When Al₂RhV₂ (space group I4/mmm) is calculated with DFT-r2SCAN, the mean interband ε″ (800–2500 nm) is 24.
When Fe₂HfSi₂ (space group I4/mmm) is calculated with DFT-r2SCAN, the mean interband ε″ (800–2500 nm) is 38.